Relaxed structures from a DFT study of the reaction Ni(Me-amd)2* → Ni(CH3NC(CH3)NCH2)(Me-amd)* + H* on Al/Ni-terminated NiAl(110) precovered with 7.3 CH3 per nm²

They can include metastable forms and reference structures, such as a clean host or a free molecule. Learned potentials proposed many of the starting structures, and made any amorphous part.

A slab (Al56C12H36Ni56), relaxed in rev-vdW-DF2 with the first 56 atoms held:
160
Lattice="14.112 0 0 -4.704 11.6418 0 0 0 25" pbc="T T F"
Ni 0 0 6
Ni 7.056 0 6
Al 4.704 0.832 6
Al 11.76 0.832 6
Ni 2.352 1.663 6
Ni 9.408 1.663 6
Al 0 2.495 6
Al 7.056 2.495 6
Ni 4.704 3.326 6
Ni 11.76 3.326 6
Al 2.352 4.158 6
Al 9.408 4.158 6
Ni 0 4.989 6
Ni 7.056 4.989 6
Al -2.352 5.821 6
Al 4.704 5.821 6
Ni 2.352 6.652 6
Ni 9.408 6.652 6
Al 0 7.484 6
Al 7.056 7.484 6
Ni -2.352 8.316 6
Ni 4.704 8.316 6
Al 2.352 9.147 6
Al 9.408 9.147 6
Ni 0 9.979 6
Ni 7.056 9.979 6
Al -2.352 10.81 6
Al 4.704 10.81 6
Ni 3.528 0 8.037
Ni 10.584 0 8.037
Al 1.176 0.832 8.037
Al 8.232 0.832 8.037
Ni 5.88 1.663 8.037
Ni 12.936 1.663 8.037
Al 3.528 2.495 8.037
Al 10.584 2.495 8.037
Ni 1.176 3.326 8.037
Ni 8.232 3.326 8.037
Al -1.176 4.158 8.037
Al 5.88 4.158 8.037
Ni 3.528 4.989 8.037
Ni 10.584 4.989 8.037
Al 1.176 5.821 8.037
Al 8.232 5.821 8.037
Ni -1.176 6.652 8.037
Ni 5.88 6.652 8.037
Al 3.528 7.484 8.037
Al 10.584 7.484 8.037
Ni 1.176 8.316 8.037
Ni 8.232 8.316 8.037
Al -1.176 9.147 8.037
Al 5.88 9.147 8.037
Ni -3.528 9.979 8.037
Ni 3.528 9.979 8.037
Al 1.176 10.81 8.037
Al 8.232 10.81 8.037
Al 4.75 0.817 9.989
Al 0.021 2.467 10.022
Al 9.419 4.096 9.991
Al 2.391 4.17 10.022
Ni 7.077 4.963 10.003
Al 4.744 5.805 10.001
Ni 2.367 6.686 10.027
Al -0.007 7.478 9.979
Al 7.072 7.461 10.027
Ni 4.689 8.294 10.036
Al 2.345 9.146 10.031
Al 9.413 9.098 9.993
Ni 7.048 9.958 10.015
Ni -4.684 11.625 10.044
Al 11.76 0.816 10.055
Ni 2.412 1.677 10.136
Al 7.078 2.473 10.101
Ni 4.691 3.295 10.12
Ni 11.81 3.301 10.136
Ni -0.011 4.979 10.077
Ni -0.037 9.945 10.132
Al -2.345 10.79 10.129
Al 4.696 10.773 10.11
Ni 9.402 1.579 10.194
Al -2.342 5.795 10.165
Ni 9.463 6.62 10.155
Ni 2.422 11.63 10.162
Ni -2.354 8.295 10.267
Ni 1.195 3.382 11.844
Ni 3.607 5.087 11.915
Ni 5.861 6.659 11.95
Ni 1.108 8.301 11.921
Ni 3.631 0.18 11.956
Ni 13.02 1.623 11.971
Ni 5.808 1.686 11.971
Ni 8.263 3.378 12.003
Ni 10.41 4.814 11.976
Ni -0.995 6.751 11.965
Ni 8.207 8.303 11.951
Ni -3.68 9.853 11.956
Al 8.196 10.798 11.999
Al 1.235 0.781 12.125
Al 10.654 2.382 12.106
Al 5.916 4.184 12.139
Al 1.281 5.796 12.058
Al 8.134 5.854 12.074
Al 5.885 9.116 12.072
Ni 3.432 9.829 12.061
Al 1.175 10.795 12.057
Ni 5.924 11.544 12.069
Al 3.571 7.477 12.172
Al -1.177 4.196 12.309
Al 8.232 0.795 12.393
Al 3.491 2.667 12.438
Al 10.636 7.307 12.371
Al -1.263 9.271 12.378
C 5.068 0.366 13.623
C 0.454 6.974 13.646
C 9.053 9.737 13.62
C 9.825 3.62 13.691
C 0.239 1.319 13.858
H 13.246 1.499 13.941
H 10.119 9.75 13.941
H 4.029 0.327 14.009
H 5.476 1.347 13.95
H -0.593 6.918 14.006
H 0.841 7.95 13.998
H 8.627 8.78 13.986
C 3.381 8.899 13.959
C 6.126 10.901 14.003
H 8.779 3.552 14.057
H 10.243 4.558 14.098
H 10.364 2.816 14.241
H 1.002 6.214 14.242
H 8.567 10.518 14.229
H 0.919 11.264 14.231
H 0.714 2.192 14.316
C -1.064 4.217 14.347
H 3.357 7.829 14.281
H 6.421 9.873 14.301
C 8.072 0.983 14.425
C 10.422 7.014 14.388
H 2.475 9.325 14.413
C -1.322 9.469 14.412
H 0.43 0.446 14.503
C 3.333 2.915 14.458
H 4.26 9.3 14.481
H 5.148 11.08 14.455
H 6.85 11.568 14.499
H 9.442 6.56 14.614
H 7.363 1.776 14.702
H 2.669 3.763 14.689
H -0.019 4.163 14.69
H -1.978 10.302 14.712
H 12.518 3.362 14.79
H -1.499 5.131 14.771
H 11.194 6.341 14.787
H -0.329 9.669 14.842
H 7.73 0.043 14.888
H 9.041 1.235 14.878
H 4.321 3.151 14.888
H -1.7 8.558 14.894
H 2.938 2.022 14.97
H 10.48 7.948 14.961
